Calculated properties

With PET-OMat-S (machine-learned potential), we obtain for CuGa3 (P42/mnm) an enthalpy of formation of 0.03 eV atom⁻¹.